First-principles data

Q: What does r²SCAN+SOC give for LuZr4 (I4/m) (at the lattice parameters of ScZr4)?
A: The N(E) within ~0.2 eV of EF is 1.406 states/eV per atom.

Q: What does rVV10 give for Sc2Cl2I3Br (P1)?
A: The lowest optical phonon frequency at Γ (imaginary shown as negative) is 44.21 cm^-1.

Q: What does r²SCAN give for B4N3As (P3m1)?
A: The N(E) within ~0.2 eV of EF is 0.162 states/eV per atom.

Q: What does rVV10 give for Ga2In2SSe3 (Pm) (remark: without LO-TO splitting)?
A: The highest phonon wavenumber at q = 0 (without LO–TO splitting) is 278 cm^-1.

Q: What does optB86b-vdW give for BGa3N2P2 (Pm) (remark: doubtful: it includes the strain energy of another functional's geometry)?
A: The formation energy is -0.34 eV/atom.

Task: estimate the HSE06+D3(BJ) result for NbSe4Te (C2/c).
Answer: theoretical energy band gap 0.00 eV

Task: estimate the HSE result for Al3BN3P (P3m1).
Answer: theoretical smallest valence-to-conduction band gap at the same k-point 2.426 eV

Task: estimate the DFT-LDA result for AsB4PSb2 (Pmm2) (remark: doubtful: the gap is so narrow that the bands may be inverted).
Answer: electron band mass 0.33 m_0